Simulation summary

HSE06 (relaxed in HSE06) run on F on O's site in amorphous In-Zn oxide (In:Zn = 2:1), at an O site originally bonded to Zn at 1.89 Å, Zn at 1.98 Å, In at 2.15 Å, In at 2.18 Å (remark: a learned potential made the glass; not checked against measurements; one site in one model) finished: (+1/-1) CTL below the CBM = -1.11 eV
r2SCAN run on N on O's site in amorphous InGaZnO4 of low density (4.75 g/cm³), at an O site originally bonded to Ga at 1.86 Å, Ga at 1.89 Å, In at 2.23 Å (remark: a learned potential made the glass; not checked against measurements, and a related check on crystals missed; a single hole may be bound too weakly; one site in one model) finished: (0/-1) CTL below the CBM = 0.96 eV, (0/-1) CTL above the VBM = 0.63 eV
r2SCAN run on hydrogen interstitial (H_i) in a-In-Ga-Zn-O with In:Ga:Zn = 2:1:2, 161-atom sample no. 1 (remark: a learned potential made the glass; not checked against measurements; the RPA puts such levels lower in energy) finished: E_CBM − ε(+1/-1) for the lowest-energy site at each q (hydride only at q = -1) = -1.23 eV
HISS run on vacant O site in amorphous Ga2O3, 180-atom sample no. 1 (remark: a learned potential made the glass; not checked against measurements) finished: depth of the thermodynamic transition level ε(+2/0) below the CBM, using the most stable site for each charge = 0.54 eV
DD-PBE0 run on an O vacancy in amorphous In-Ga-Zn oxide (In:Ga:Zn = 10:1:1), 177-atom sample no. 6 (remark: a learned potential made the glass; not checked against measurements; corrected for the glass's own relaxation) finished: depth of the thermodynamic transition level ε(+2/0) below the CBM, using the most stable site for each charge = -0.23 eV
HISS run on N_O defect in a-In-Ga-Zn-O with a cation ratio of In:Ga:Zn = 3:2:1, at an O site originally bonded to Ga at 1.88 Å, Zn at 2.15 Å, In at 2.17 Å, Ga at 2.25 Å (remark: a learned potential made the glass; not checked against measurements, and a related check on crystals missed; a single hole may be bound too weakly; one site in one model) finished: (+1/0) CTL below the CBM = 1.84 eV, (0/-1) CTL below the CBM = 1.42 eV, (+1/0) CTL above the VBM = 1.56 eV, (0/-1) CTL above the VBM = 1.98 eV
HSE06 (relaxed in HSE06) run on an O vacancy in amorphous In-Zn oxide (In:Zn = 1:1), 162-atom sample no. 3 (remark: a learned potential made the glass; not checked against measurements; the RPA puts such levels lower in energy) finished: depth of the thermodynamic transition level ε(+2/0) below the CBM, using the most stable site for each charge = -0.47 eV
HSE06 run on one F atom replacing one O atom in amorphous In-Ga oxide (In:Ga atomic ratio 1:1), at an O site originally bonded to Ga at 1.88 Å, Ga at 1.93 Å, In at 2.17 Å (remark: a learned potential made the glass; not checked against measurements; one site in one model; includes a lasting rearrangement of the glass) finished: (+1/-1) CTL below the CBM = -1.14 eV
HSE06 run on oxygen interstitial (O_i) in a-In-Ga-Zn-O with In:Ga:Zn = 1:3:6, at a site where it rests at charge 0 as a peroxide ion, with O bonded to Zn at 1.92 Å, Zn at 1.95 Å, Zn at 2.24 Å, and O bonded to Zn at 1.98 Å, Zn at 2.10 Å (remark: a learned potential made the glass; not checked against measurements, and a related check on crystals missed; the RPA puts such levels lower in energy; one site in one model; includes a lasting rearrangement of the glass) finished: (0/-2) CTL below the CBM = 1.10 eV
HISS run on H_i in a-In-Ga-O (In:Ga = 2:1), mean over sites (remark: a learned potential made the glass; not checked against measurements; some of its traps are shallow in r2SCAN, and may ionise in a larger cell) finished: (+1/-1) CTL below the CBM = -0.62 eV, energy separation EC − ET for the +1/-1 transition, each charge state having made any downhill hop = -0.64 eV
DD-PBE0 run on F_O defect in a-In-Ga-Zn-O with a cation ratio of In:Ga:Zn = 2:1:3, at an O site originally bonded to In at 2.15 Å, In at 2.18 Å, In at 2.22 Å, In at 2.28 Å (remark: a learned potential made the glass; not checked against measurements; one site in one model; includes a lasting rearrangement of the glass) finished: (+1/-1) CTL below the CBM = -0.88 eV
r2SCAN run on oxygen interstitial (O_i) in a-In-Ga-Zn-O with In:Ga:Zn = 1:4:1, at a site where it rests at charge 0 as a peroxide ion, with O bonded to Ga at 1.84 Å, Zn at 2.04 Å, and O bonded to In at 2.22 Å, Ga at 2.28 Å (remark: a learned potential made the glass; not checked against measurements, and a related check on crystals missed; a single hole may be bound too weakly; one site in one model; includes a lasting rearrangement of the glass; a lower form of another sort isn't counted) finished: (0/-1) CTL below the CBM = 1.18 eV, (0/-1) CTL above the VBM = 0.38 eV
r2SCAN run on N on O's site in amorphous Ga-Zn oxide (Ga:Zn = 1:5), at an O site originally bonded to Ga at 1.81 Å, Zn at 1.86 Å, Zn at 1.92 Å (remark: a learned potential made the glass; not checked against measurements, and a related check on crystals missed; a single hole may be bound too weakly; one site in one model) finished: (0/-1) CTL below the CBM = 0.23 eV, (0/-1) CTL above the VBM = 1.10 eV
DD-PBE0 run on H_i in a-Ga-Zn-O (Ga:Zn = 2:1), 168-atom sample no. 2 (remark: a learned potential made the glass; not checked against measurements) finished: E_CBM − ε(+1/-1) for the lowest-energy site at each q (hydride only at q = -1) = 0.16 eV, depth of the thermodynamic transition level ε(+1/-1) below the CBM, using the most stable site for each charge = 0.55 eV
HSE06 (relaxed in HSE06) run on Cl on O's site in amorphous In-Ga-Zn oxide (In:Ga:Zn = 1:3:2), at an O site originally bonded to Ga at 1.85 Å, In at 2.09 Å, In at 2.09 Å (remark: a learned potential made the glass; not checked against measurements; one site in one model) finished: (+1/-1) CTL below the CBM = -0.23 eV
HSE06 (relaxed in HSE06) run on F_O defect in a-In-Ga-Zn-O with a cation ratio of In:Ga:Zn = 3:1:2, mean over sites (remark: a learned potential made the glass; not checked against measurements; some sites trap no further electrons; some of its traps are shallow in r2SCAN, and may ionise in a larger cell) finished: (+1/-1) CTL below the CBM = -0.80 eV